Simulation summary

compound; space group; case; theory; remark; result; lab value
Ta2RuAu; I4/mmm; -; r²SCAN; -; "V_zz(Ta) 5.11 ×10²¹ V/m²; magnitude of C_Q(Ta) 392 MHz; highest zero-field quadrupole resonance frequency of the Ta nuclei 84.0 MHz"; -
AgCuGa2Se4; I-4; -; r²SCAN; -; hole polaron effective mass 0.49 mₑ; -
A15 V3Sn; -; -; PBE0; -; heat of formation -0.47 eV atom⁻¹; formation enthalpy -66.9 kJ/mol (cubic, 298 K)
K2CuNbS4; Fddd; on the r2SCAN+rVV10 structure; G0W0 and the Bethe-Salpeter equation, for the lowest exciton, which may be dark or indirect; estimated for the indirect exciton, with the direct one at 2.67 eV; calculated optical band gap energy 2.48 eV; -
La3Cu3Au2; Cmcm, orthorhombic; Au-197 Mossbauer data; r²SCAN; -; "quadrupole splitting ΔE_Q of Au 3.16 mm/s; V_zz(Au) 29.7 ×10²¹ V/m²; Au quadrupolar asymmetry parameter η_Q 0.15"; -
Ca3Al2Si3O12; Ia-3d, cubic; 300 K; r²SCAN; -; "percentage ratio of third-order to harmonic forces under classical thermal sampling 13; four-phonon scattering as a percentage of all scattering of heat-carrying phonons 3; percentage contribution of tunneling to thermal conductivity 13"; -
Zr2CoNi9; P4/mmm, tetragonal; -; r2SCAN+SOC; -; "zirconium orbital moment m_orb for S ∥ c -0.002 μ_B; orbital contribution to the Zr magnetic moment with spins oriented along the a axis -0.002 μ_B"; -
zinc nitride fluoride; Pna21, orthorhombic; -; r²SCAN; -; "F rms displacement from equilibrium along a, ⟨u_a²⟩^(1/2), at 298 K 0.145 angstrom; r.m.s. amplitude of vibration of fluorine parallel to the b axis at 298 K 0.174 angstrom; u_rms of F along c at 298 K 0.149 angstrom"; -
I-43d Sc4C3(110) on Fm-3m Li2Se(110); -; -; r2SCAN+rVV10; -; work of separation W_sep 1.49 J m-2; -
hexagonal barium aluminum oxide; P63, hexagonal; Cl replacing O (Cl_O), Wyckoff 6c, x = 0.18, y = 0.68, z = 0.74, in the chemical potential limit that most favors the defect; r2SCAN with HSE06 band edges; -; midgap formation energy 0.85 eV; -
Ba4Nb3O10; I4/mmm, tetragonal; -; r²SCAN; -; "L* (CIELAB colour) 26; color coordinate a* 48; color parameter b* -7; CIELAB chroma 48"; -
RbAg2AuSe2; Pnnm, orthorhombic; -; r2SCAN+rVV10; -; "V_zz(Au) -33.0 ×10²¹ V/m²; Au quadrupolar asymmetry parameter η_Q 0.25; magnitude of C_Q(Au) 436 MHz; highest zero-field quadrupole resonance frequency of the Au nuclei 220 MHz"; -
ZrMo2O8; C2/c; -; r²SCAN; -; electron polaron effective mass 3.8 mₑ; -
Ba6IrTe2I3; C2/m, monoclinic; -; r2SCAN+rVV10; -; "plasma energy ħω_p 0.48 eV; root-mean-square Fermi velocity 1.06 ×10⁵ m/s; ρ_0λ product 247 ×10⁻¹⁶ Ω m²; minimum plasma frequency 0.15 eV; largest intraband plasma frequency 0.69 eV; resistivity scaling figure of merit ρλ for the best axis 131 ×10⁻¹⁶ Ω m²"; -
Sr5Ti2N6; C2/c, monoclinic; O replacing N (O_N), site (0.06, 0.48, 0.38), multiplicity 8, Wyckoff letter f; r2SCAN with HSE06 band edges; further charges may be stable; E_c − ε(+/0) 0.33 eV; -
BaNiN3; C2/m; -; HSE06+SOC; -; undoped conductivity σ divided by scattering time τ at 900 K 0.00040 ×10¹⁸ per Ω m s; -
lithium hexatitanate; C2/m, monoclinic; mobile holes (h⁺); r2SCAN+SOC; The holes are so heavy that they may hop rather than move in bands, which the calculation assumes; (S²σ/τ)_max at T = 900 K 14 ×10¹⁰ W/(m K² s); -
amorphous Sb5Te22S73; -; -; r2SCAN with HSE06's shift; -; "calculated optical band gap E_g from the Tauc plot 1.562 eV; refractive index n at λ = 1550 nm 2.526"; -
V3Ni2Rh3; Pmmm, orthorhombic; -; r2SCAN+SOC; -; "magnetic anisotropy constant K 0.013 MJ/m³; magnetocrystalline anisotropy (MCA) 0.0084 meV per magnetic atom"; -
orthorhombic magnesium silicon nitride; Pna21, orthorhombic; -; r²SCAN; signs depend on the cell's orientation; "SHG coefficient d32 -1.15 pm/V; SHG coefficient d33 -0.94 pm/V; SHG coefficient d31 -0.38 pm/V"; -
BaAu2SbSe4; I222, orthorhombic; Au-197 Mossbauer data; r2SCAN+rVV10; -; "quadrupole splitting ΔE_Q of Au -4.17 mm/s; V_zz(Au) -39.2 ×10²¹ V/m²; Au quadrupolar asymmetry parameter η_Q 0.12"; -
Zr6FeZn2; P-62m, hexagonal; -; r2SCAN+SOC; -; "iron orbital moment m_orb for S ∥ c 0.031 μ_B; orbital contribution to the Fe magnetic moment with spins oriented along the a axis 0.027 μ_B"; -
Ba2HgZnO2Se2; P3m1; -; r²SCAN; -; "V_zz(Hg) -18.1 ×10²¹ V/m²; Hg quadrupolar asymmetry parameter η_Q 0.00; magnitude of C_Q(Hg) 169 MHz; highest zero-field quadrupole resonance frequency of the Hg nuclei 84.5 MHz"; -
amorphous Ta28.57O71.43 (at.%); -; Ni replacing Ta (Ni_Ta), ⟨…⟩ over sites; HSE06; "this method missed its lab check; a learned potential made the glass; only 3 of 6 sites gave a value"; "vertical defect level above E_v, charge state -4 to -3 3.33 eV; vertical CTL (-4 → -3) depth from the CBM 1.61 eV"; -